DFT results

According to MACE-MPA-0 (machine-learned potential), the (11-20) surface plane of MgGeN2 (P3m1) (film thickness 9.6 Å) has a surface energy γ of 1.24 J/m². At the PBE level, a (11-20)-oriented film of ordered Ga0.5Al0.5As (thickness ≈ 8 Å, indexed as {110} in the underlying cubic cell, Sb substituted for the outermost As) shows a computed direct band gap of 0.982 eV. At the PBE0 level, Sc2InGaO6 (P-3m1) shows a computed maximum gap around the Fermi energy of 4.506 eV and a computed HOMO-LUMO gap of 4.506 eV. At the LDA level, an atomically thin sheet of As (Cmce) (2-layer stack) shows an E_vac − E_CBM of 4.22 eV. According to PBEsol, the (010) surface of Si3CSn2 (Imm2) (17.7 Å film) has a DOS near EF (about ±0.2 eV) of 0.233 states/eV per atom. According to PBEsol, the (0001) surface plane of rhombohedral V2O3 (film thickness 9.5 Å) has a DOS near EF (about ±0.2 eV) of 0.606 states/eV per atom and an electron spin polarization in an energy window around EF of 28.86 %. At the PBE level, Lu3ScGa2Al2O12 (R3) shows a bulk modulus K of 150 GPa. According to r2SCAN, Ti2S3Se (Cm) has a computed band gap of 0.00 eV. According to PBE, Si-site In in wurtzite SiC (substitution level 1/18) (remark: doubtful) has a net μ_spin per cell of 0.330 Bohr magnetons and a largest local spin magnetic moment μ_spin of 0.033 Bohr magnetons. According to MACE-MPA-0 (machine-learned potential), a neutral Cu monovacancy in chalcopyrite CuGaSe2 (32-site supercell, all Δμ = 0 relative to the elemental phases) has a defect formation energy of 0.20 eV. According to PET-OMat-S (machine-learned potential), the (110) surface of chalcopyrite AgInSe2 (I-42d) (6.6 Å film) has a surface energy γ of 0.26 J/m². According to AM05, the (110) surface plane of TiGeSi (F222) (film thickness 8.5 Å) has a DOS near EF (about ±0.2 eV) of 0.568 states/eV per atom. According to vdW-DF, a neutral S monovacancy (site 2 of 3) in TaMoS3Se (P3m1) (periodic cell with 24 atoms) has a DOS near EF (about ±0.4 eV) of 0.432 states/eV per atom. According to optB88-vdW, GaAlPN (I212121) has an electron effective mass m* of 0.20 m_e. According to LDA, Zn2SnGeO6 (R3) has an average ε∞ of 4.516 and a n∞ (orientational average) of 2.125. At the r²SCAN+rVV10 level, Co-site Ni in CoCuSi2 (Pmc21) (substitution level 1/8) shows a DOS near EF (about ±0.4 eV) of 0.289 states/eV per atom. According to r2SCAN, a neutral S vacancy (site 2 of 3) in Mg7ZnS8 (Cmmm) (32-atom cell) has a computed maximum gap around the Fermi energy of 2.229 eV and a computed HOMO-LUMO gap of 2.229 eV. At the LDA level, an atomically thin sheet of Sb2Te3 (R-3m) (2-layer stack) shows an electron effective mass m* of 0.08 m_e. At the rSCAN level, Li2ZnSi3 (P3m1) shows a DOS near EF (about ±0.2 eV) of 0.178 states/eV per atom. According to r2SCAN, the (11-20) surface plane of rhombohedral perovskite BiAlO3 (film thickness 8.0 Å) (remark: doubtful: it includes the strain energy of another functional's geometry) has a surface energy γ of 1.36 J/m². According to PET-MAD-S 1.6 (machine-learned potential), Na2HCl (R-3m) has an E_form of -1.15 eV/atom. According to PBE+D3(BJ), the (0001) surface of SnGe (R-3m) (14.1 Å film, hydrogen-capped) (remark: doubtful: so small a gap may close between the k-points) has a computed band gap of 0.07 eV. At the LDA level, the (001) surface plane of SeS (P4/mmm) (film thickness 11.0 Å) shows an average distance from each atom to its closest neighbor of 2.521 Å, a film thickness t from the outermost nuclear positions of 8.041 Å and a smallest interatomic separation of 2.323 Å. According to r²SCAN+D3(BJ), ordered Si0.5Ge0.5C (P-4m2) has a computed band gap of 1.81 eV. According to r²SCAN+D3(BJ), neutral antisite S on the Hf sublattice (next to 3 Se and 3 Te) in ordered HfS0.5SeTe0.5 (P3m1) (periodic cell with 24 atoms) has an average outward movement of the atoms coordinating the defect site of 0.022 Å and a maximum host-atom displacement of 0.184 Å. According to HSE06@PBE, the (0001) surface of α-quartz SiO2 (P3221) (7.3 Å film) has a computed band gap of 5.63 eV. In the lab, bulk SiO2 (quartz, P3121) shows a band gap of 9.0 eV (approximate). At the r²SCAN+rVV10 level, the (001) surface plane of NbPS (Immm) (film thickness 17.9 Å) (remark: doubtful: it includes the strain energy of another functional's geometry) shows a surface energy γ of 1.56 J/m². According to r2SCAN, the (10-10) surface of TiVC2 (R-3m) (3.5 Å film) (remark: doubtful: it includes the strain energy of another functional's geometry) has a surface energy γ of 3.03 J/m². At the PBE level, the (111) surface plane of bcc Ta (film thickness 16.3 Å) shows a computed band gap of 0.00 eV. In experiments on bulk Ta (Im-3m), the band gap is 0 eV (a metal, no gap). According to PBE, ordered GaP0.25As0.5Sb0.25 (P-42m) has a volume per atom of 24.5 Å³/atom. At the PBEsol level, ordered Hf0.5Zr0.5Se2 (R-3m) shows a DOS near EF (about ±0.2 eV) of 0.359 states/eV per atom. At the PBE+D3(BJ) level, a sheet of skippenite (Bi2Se2Te) (R-3m) (3 layers) shows an average distance from each atom to its closest neighbor of 2.944 Å, a height difference Δz between the highest and lowest atoms of 26.65 Å and an average layer spacing d_avg of 9.683 Å.